the third transition state in the aqueous cleavage of the Si-N bond of Si(NHSiH3)F2-NHSiH3 (a cluster model of silicon nitride) by HF2⁻, 3 further explicit waters, etchant at 1 mol/L, associative path; at this point: Si-F forms by ωB97M-V/SMD//B3LYP-D4 => Si-N Wiberg bond order (bond to the leaving group) 0.73, intrinsic atomic orbital charge on the central Si 1.93 e, intrinsic atomic orbital charge on the leaving N -1.20 e, Si-F Wiberg bond order (forming bond) 0.09
elementary step HI(ads) + Cl(ads) → HCl(ads) + I(ads) on Mo(110) by optB88-vdW//rev-vdW-DF2 (remark: not checked against measurements) => reaction energy (each species adsorbed separately) 0.03 eV
amorphous oxide with a metal composition of In:Ga:Zn = 1:3:2, O atom (bonded to 1 In and 2 Ga; 3.89 Å from the defect) at an O vacancy holding one H (charge -1; as H on metal; the missing O was bonded to 1 In, 1 Ga and 1 Zn; nearest metals Zn at 1.8 Å, In at 2.3 Å, Ga at 2.8 Å, Zn at 3.2 Å and Ga at 3.5 Å) by HSE06 on r2SCAN geometries (remark: such values missed their lab check; a learned potential made the glass; metals trap two of the electrons, and in HSE06 such forms are almost never as stable as charge +1; includes a lasting rearrangement of the glass) => quadrupole coupling C_Q of ¹⁷O 6.01 MHz
N2H4 adsorbed on Ir(111), with a quarter layer of O in fcc hollows (2×2), coverage 0.98 per nm², intact by r2SCAN+rVV10 => net Bader charge on the adsorbate 0.31 e, work function change on adsorption -0.62 eV
W, S$_{W}$ defect by DFT (PBEsol) (remark: this method missed its lab check) => lowest principal value of the elastic dipole (positive if it expands the crystal) -4.0 eV, middle principal value of the elastic dipole (positive if it expands the crystal) -3.4 eV, highest principal value of the elastic dipole (positive if it expands the crystal) -3.4 eV
Al$_{3}$Hf [I4/mmm], random distribution of hafnium vacancies, D0₂₂ structure, 6.2 defects per 100 lattice sites, i.e. 25% of the Hf sublattice by LDA on PBEsol geometries => density of states at the Fermi level 0.38 states/(eV atom)
oxygen–rhodium neutral-atom pair in isolation, lowest state found, E(AB) − E(A) − E(B) by scalar-relativistic CCSD(T) (remark: not checked against measurements) => interaction energy (0.7 Å apart) 210.7 eV, interaction energy (0.8 Å apart) 116.5 eV, interaction energy (0.9 Å apart) 65.76 eV, interaction energy (1 Å apart) 36.94 eV, interaction energy (1.1 Å apart) 19.72 eV, interaction energy (1.2 Å apart) 9.226 eV
freestanding Hf$_{0.5}$Zr$_{0.5}$O$_{2}$ membrane with (110) faces and 16 cation layers, derived from the polar oIII polymorph (Pca2_1), polar axis along c, alternating Hf and Zr planes, clean surfaces by r2SCAN+rVV10 (remark: not checked against measurements; the k-mesh can miss a band edge) => electron affinity (from the bulk band edge, mean of both faces) 1.58 eV
calcium–iodine neutral-atom pair in isolation, lowest state found, E(AB) − E(A) − E(B) by scalar-relativistic LDA (remark: not checked against measurements) => interaction energy (2 Å apart) 1.681 eV, interaction energy (2.2 Å apart) -1.501 eV, interaction energy (2.4 Å apart) -3.005 eV
Al$_{2}$O$_{3}$/SiO$_{2}$ gate stack on Si(001), Al atom (bonded to 4 O at 1.74 to 1.79 Å; 4.3 Å into the amorphous Al2O3 from the SiO2/Al2O3 interface nearest the channel's upper face) in a stack by hybrid DFT (HSE06) (remark: one small model of the interface) => intrinsic-atomic-orbital (IAO) charge of Al (ground state) 1.37 e
InSb, H$_{Sb}$ defect, atoms exchanged with reservoirs of the pure elements by rev-vdW-DF2 with HSE06 band edges (remark: an unsure finite-size correction; not checked against measurements) => formation energy with Fermi level in mid gap 1.95 eV, most stable charge with Fermi level in mid gap 0.00 e
CH3CH2CH3 adsorbed on Si-terminated NiSi2(111) by optB88-vdW//rev-vdW-DF2 (remark: the same calculation in rev-vdW-DF2 missed its lab check on binding energies) => harmonic free energy of adsorption at 10 Pa (200 °C) 0.72 eV, harmonic free energy of adsorption at 10 Pa (300 °C) 0.93 eV, harmonic free energy of adsorption at 10 Pa (400 °C) 1.14 eV
gaseous MoEt, name: ethylmolybdenum by ωB97X-D3(BJ) => Hirshfeld charge on the Mo atom 0.24 e, Hirshfeld charge on the ethyl ligand -0.24 e, Hirshfeld spin population on the Mo atom 4.89, Hirshfeld spin population on the ethyl ligand 0.11
Co adatom on Ni(111) by RPBE => distance to the nearest Ni atom (at its lowest site) 2.29 Å, height above the clean surface's outermost atom (at its lowest site) 1.75 Å, Bader charge (at its lowest site) 0.19 e, magnitude of its Hirshfeld spin moment (at its lowest site) 2.22 μB, energy in the hcp hollow less that in the fcc hollow -0.021 eV
formation of Ni(CO)$_{3}$* and CO* from Ni(CO)$_{4}$* on the Al/Ni-terminated (110) facet of NiAl already carrying 22.4 Ni adatoms per nm², periodic surface cell of 0.94 square nanometres by rev-vdW-DF2 (remark: this method missed its lab check on clean surfaces' barriers) => energy of the transition state relative to the gas-phase reactant -2.40 eV
bare Cu(111) versus amorphous Si3N4 with 4.3 NH2 and 4.3 NH per nm², initial uptake of trimethylaluminium with no inhibitor, precursor at 10 Pa by transition-state theory on r2SCAN+rVV10 (no better than guessing on published processes) (remark: this method missed its lab check on sticking probabilities; first steps on ideal surfaces, not a film's selectivity; one patch of a glass that a learned potential made; the limits are for a further step that takes 1 s or no time; the slab has a lower form; this approach missed its lab check on selectivity; uptake on Cu(111) may be too high) => lower limit of log10 of the uptake rate on Cu(111) over that on Si3N4 (150 °C) -2.6, lower limit of log10 of the uptake rate on Cu(111) over that on Si3N4 (250 °C) -2.6, lower limit of log10 of the uptake rate on Cu(111) over that on Si3N4 (350 °C) -2.0, upper limit of log10 of the uptake rate on Cu(111) over that on Si3N4 (150 °C) 0.0, upper limit of log10 of the uptake rate on Cu(111) over that on Si3N4 (250 °C) 0.4, upper limit of log10 of the uptake rate on Cu(111) over that on Si3N4 (350 °C) 1.2
Mn substituting for Cu at the (211) twin boundary in θ-CuAl2, solute concentration per unit boundary area: 2.71 nm⁻² by DFT (r2SCAN) (remark: may include another fault beside the boundary) => shortest Mn-Cu distance 2.40 Å, shortest Mn-Al distance 2.44 Å, Bader charge of the Mn solute -1.48 e, expansion normal to the boundary, relative to the clean one 0.00 Å
reaction of H$_{3}$PO$_{4}$ with Ti(OH)$_{3}$–OTi(OH)$_{3}$ (model compound for TiO$_{2}$) that cleaves the Ti–O linkage in aqueous solution, explicit solvation by 3 further H2O, 1 mol dm⁻³ etchant, mechanism in which the metal first coordinates the new ligand by PBE0-D3(BJ)/SMD//B3LYP-D4 (remark: this method missed its lab check; includes the metal's uptake of water; the metal may hold too few waters; forms with a further bridge, which can be much lower, were left out) => Gibbs energy of the third intermediate relative to the separated reactants (with the bond whole and a new group other than water on the metal, 25 °C) -7.5 kJ/mol, Gibbs energy of the product complex relative to the separated reactants (25 °C) 0.2 kJ/mol
wurtzite ZnO co-doped with Na (4.17% of cation sites) and Al (4.17% of cation sites), no applied stress, one SQS realization with cell contents Zn$_{44}$Na$_{2}$Al$_{2}$O$_{48}$, uniformly poled (one domain) by r2SCAN+rVV10 (remark: not checked against measurements) => piezoelectric constant e33 1.30 C/m², piezoelectric constant e31 -0.64 C/m², piezoelectric constant e15 -0.51 C/m², piezoelectric constant e31,f of a clamped film -1.33 C/m²
β-Si3N4(0001) with 6.0 NH2 and 6.0 NH per nm², surface N atom (bonded to Si, and to Mo of the adsorbate; accepting an H bond from N; level with the adsorbate-free surface's top heavy atom) beside the adsorbed product of the step N-MoF5* + NH3 → N-MoF4(NH2)* + HF (earlier: MoF6 binds at N-H and loses F as HF), coverage 0.67 per nm² by r2SCAN ΔSCF on r2SCAN+rVV10 geometries (remark: its lab check passed, but had no case like this; the product may have lower forms; less sure, as electrons probably drifted into a level that the hole pulls down) => core-level N 1s binding energy (from the vacuum level of the adsorbate-free surface, calibrated to one measured line) 400.77 eV, core-level N 1s binding-energy shift (relative to the substrate's own line) 0.35 eV, final-state (screening) part of the N 1s shift (relative to the substrate's own line) -0.43 eV
monoclinic ZrO$_{2}$, H$_{i}$–Mg$_{Zr}$ pair, lowest-energy structure taken separately for each charge by hybrid DFT (HSE06) (remark: not checked against measurements) => relaxation volume (charge -1, Fermi level at the valence band top) 0.5 Å³, relaxation volume (charge -1, Fermi level at the conduction band bottom) 1.0 Å³, slope of the formation energy with tensile biaxial strain in the (001) plane (charge -1, Fermi level at the valence band top) -38 meV/%, slope of the formation energy with tensile strain under uniaxial stress along [100] (charge -1, Fermi level at the valence band top) -55 meV/%
gas-phase reaction NbCl4(NHMe) → NbCl4 + NHMe by a collision-limit estimate on PBE0-D3(BJ) (remark: not checked against measurements) => log10 of an upper bound on the high-pressure rate constant in s⁻¹ (200 °C) -8.3, log10 of an upper bound on the high-pressure rate constant in s⁻¹ (300 °C) -3.6, log10 of an upper bound on the high-pressure rate constant in s⁻¹ (400 °C) -0.2
the gas-phase reaction Ir(allyl)(CO)2 + NH3 → Ir(NH2)(CO)2 + propene by r2SCAN-D4//PBE0-D3(BJ) (remark: not checked against measurements; the saddle lies below the separated products; the barrier from the reactants' complex may be much higher) => activation enthalpy at 298 K (one step, from separated reactants) 36.9 kJ/mol
reactant complex of the gas-phase ligand exchange WOCl4 + Al(N(CH3)2)3 → WO(N(CH3)2)Cl3 + Al(N(CH3)2)2Cl, multiplicity = 1 by ωB97X-D3(BJ) => W-Cl distance (bond that the reaction breaks) 2.28 Å, W-Cl Mayer bond order (bond that the reaction breaks) 1.19, Al-N distance (bond that the reaction breaks) 1.95 Å, Al-N Mayer bond order (bond that the reaction breaks) 0.59, W-N distance (bond that the reaction forms) 2.23 Å, W-N Mayer bond order (bond that the reaction forms) 0.63
anatase TiO2 with 2 Al for Ti and 1 O vacancy in 8 formula units, lowest arrangement found, (101) film at 0% biaxial strain, space group P-1, the ideal anatase cell's axes by PBEsol on r2SCAN+rVV10 geometries (remark: not checked against measurements; the anatase cell is partly reconstructed; for one orientation of the dopants) => mean Born effective charge of O along a -2.50 e, mean Born effective charge of O along b -2.43 e, mean Born effective charge of O along c -2.46 e
α-cristobalite SiO2(101) with 4.9 single silanols per nm², reaction O-Hf(C5H5)(NMe2)2* + O3 → O-Hf(NMe2)2(C5H5O3)* (oxidant's insertion; following O-H* + HfCp(NMe2)3 → O-Hf(C5H5)(NMe2)2* + HNMe2; the grafted Hf is bonded to one O of the surface), 1.63 nm² cell by RPBE//r2SCAN+rVV10 (remark: not checked against measurements; a lower path may exist; a spin crossing wasn't calculated; an electron probably moves on adsorption; its electronic state is in doubt; one determinant describes ozone poorly; the surface has already gained unpaired spins) => activation barrier (from the adsorbed state) 0.69 eV
Hf(NH)Br(a) → HfNBr(a) + H(a) on HfN(100)-Hf/N by harmonic transition-state theory on optB88-vdW//rev-vdW-DF2 (remark: the same calculation in rev-vdW-DF2 missed its lab check on barriers; the program warned about an electronic state; the barrier may be too low, as DFT didn't follow the whole path) => log10 of the forward rate constant in s⁻¹ (200 °C) 1.7, log10 of the forward rate constant in s⁻¹ (300 °C) 3.6, log10 of the forward rate constant in s⁻¹ (400 °C) 5.0, log10 of the backward rate constant in s⁻¹ (300 °C, per site at unit coverages) 5.8
peroxide O-O dimer (self-trapped holes, defect charge +2) in amorphous In-Zn-O (1:5 In:Zn), on atoms within a few Å of an O site at the top of the valence band, originally bonded to Zn at 1.88 Å, Zn at 2.01 Å, Zn at 2.06 Å, Zn at 2.09 Å, Fermi level at the conduction band minimum, against the perfect film by DFT (r2SCAN) (remark: a learned potential made the glass; not checked against measurements, and a related check on crystals missed; one site in one model; the holes would rather be in the valence band) => formation energy (charge +2) 1.94 eV
gaseous IrCp(CO)(PH3), name: carbonyl(cyclopentadienyl)(phosphine)iridium by B2GP-PLYP-D3(BJ)//ωB97X-D3(BJ) (remark: not checked against measurements; the ion is at best metastable) => anion vertical detachment energy 1.06 eV
Si, Se$_{Si}$–As$_{Si}$ pair, net magnetization 0 μB (q = +1), 1 μB (q = 0) by hybrid DFT (HSE06) (remark: from an extrapolated curve; such barriers missed their lab check, and real ones can be far lower) => classical capture barrier from the configuration-coordinate curves (electron capture at charge +1) 0.08 eV
an isolated pair of neutral Ca and Se atoms, lowest electronic state found by scalar-relativistic r2SCAN => energy of the next electron configuration found above the lowest (1 Å apart) 0.21 eV, energy of the next electron configuration found above the lowest (1.1 Å apart) 0.84 eV, energy of the next electron configuration found above the lowest (1.2 Å apart) 0.39 eV, energy of the next electron configuration found above the lowest (1.3 Å apart) 0.14 eV, energy of the next electron configuration found above the lowest (1.5 Å apart) 0.06 eV, energy of the next electron configuration found above the lowest (1.6 Å apart) 0.41 eV
C dangling bond with three Si neighbors and an added Cl atom near the polar 4H-SiC/SiO$_{2}$ interface, 4H-SiC(000-1) C-face/SiO$_{2}$, interface no. 2, 1.0 Å on the semiconductor side by HISS (remark: one site in one model; shallow levels aren't counted; a lower structure may be missing) => stable charge across the gap of 4H-SiC 0.00 e